Within ωB97M-V/SMD//B3LYP-D4 with no outer waters and a literature proton hydration energy, the deprotonation of [TiCl(OH)3(H2O)2] in water to give [TiCl(OH)4]⁻, H2O and H⁺ (remark: this method missed its lab check; the method's mean absolute error on like measurements is 4.1 log units) is found to have a pKa at 25 °C of 1.7 and a standard Gibbs energy of reaction at 25 °C of 9.8 kJ/mol.
A Ga atom (bonded to 4 O; 3.29 Å from the defect) at interstitial H (charge -1; as H on metal; nearest metals Ga at 1.6 Å, Ga at 2.6 Å, Ga at 3.1 Å, Ga at 3.2 Å and Ga at 3.3 Å) in amorphous indium-gallium oxide (1:5 In:Ga) was studied in r²SCAN (remark: not checked against measurements; a learned potential made the glass; usually not the lowest form at this charge; without the cell's charged background, about 0.2 eV higher per unit of positive charge; with the core hole its sign may differ), where its initial-state Ga 1s binding-energy shift (relative to its element's mean in the defect-free film) equals -0.30 eV and its initial-state Ga 1s binding-energy shift (relative to the same atom without the defect) equals -0.20 eV.
Within LAK on r2SCAN geometries, a Zn atom (bonded to 4 O; 2.78 Å from the defect) at an O vacancy (charge 0; the missing O was bonded to 2 In and 2 Zn; nearest metals In at 1.4 Å, Zn at 1.8 Å, In at 2.4 Å, Zn at 2.8 Å and In at 3.8 Å) in amorphous-phase InGaZnO4 (remark: such values missed their lab check; a learned potential made the glass) is found to have a quadrupole coupling C_Q of ⁶⁷Zn of 29.2 MHz.
gaseous AsClBr2 (name: dibromochloroarsine) was studied in binary-encounter-Bethe (BEB) theory on Hartree-Fock orbitals with an ωB97M-V threshold (remark: not checked against measurements), where its total electron-impact ionization cross section at 100 eV equals 13.2 Å², its total electron-impact ionization cross section at 200 eV equals 9.94 Å², its total electron-impact ionization cross section at 500 eV equals 5.58 Å² and its total electron-impact ionization cross section at 1000 eV equals 3.31 Å².